[RPBE//rev-vdW-DF2] the reaction CH3CH2CCH* → CH3CH2CC* + H* on Co/Si-terminated CoSi2(110) (remark: not checked against measurements): ΔE_rxn (species adsorbed separately) = 0.96 eV
[r²SCAN+rVV10//rev-vdW-DF2] cleavage of CH3CCHC(CH2)O* into CH3CCHCCH2* and O* on the Al/Cu-terminated (101) surface of θ-phase CuAl2 (remark: not checked against measurements): ΔE_rxn (species adsorbed separately) = -1.12 eV
[HSE06-D3(BJ)//r²SCAN+rVV10] chlorinated rutile TiO2(110) surface with 2.6 terminal and 2.6 bridging Cl atoms per nm², etch step *TiCl2 + HCl(g) → *TiCl2-Cl + H (on 1 O), where Cl is shared with Ti (HCl splitting its H-Cl bond), initial-state bond distances from one Ti at the site: 1.83, 1.84, 1.96 and 2.01 Å to O, 2.47 and 2.50 Å to Cl, surface cell of 1.15 nm² (remark: not checked against measurements; includes the strain of a crowded layer; other bonds change too; sensitive to the slab's thickness; the product isn't quite the equation's): E(product) − E(separated reactants) = -0.34 eV
[rev-vdW-DF2] reaction Ru(EtCp)(dmpd)* + O* → Ru(EtCp)* + CH3C(CH2)CHC(CH3)CH2O* on Ru(10-11), dmpd: 2,4-dimethylpentadienyl (remark: this method puts whole depositions too far uphill): ΔE_rxn (species adsorbed separately) = -2.24 eV